compound & space group & method & S K-edge linear dichroism [Mb] & E$_{CBM}$ − E$_{peak}$ for the first S K-edge XANES peak (BSE) [eV] \\
\hline
(SF3)(BF4) & P3m1 & BSE on r²SCAN & 2.13 & 7.7 \\